Calculated properties

At the transition-state theory on rev-vdW-DF2//r²SCAN+rVV10 (no better than guessing on published processes) level, the initial uptake of MoO2Cl2 after the inhibitor butylphosphonic acid (100 Pa; a full layer wherever it stays) on bare Mo(110) versus AlN(0001), with NH<sub>2</sub> on three in four of the top Al atoms and NH<sub>3</sub> on the rest (precursor at 10 Pa) (remark: this method missed its lab check on sticking probabilities; first steps on ideal surfaces, not a film's selectivity; the limits are for a further step that takes 1 s or no time; this approach missed its lab check on selectivity) shows a lower limit of log10 of the uptake-rate ratio Mo(110)/AlN at 250 °C of -25.5 and an upper bound on log10 of the uptake-rate ratio, Mo(110) to AlN, at 250 °C of -22.3.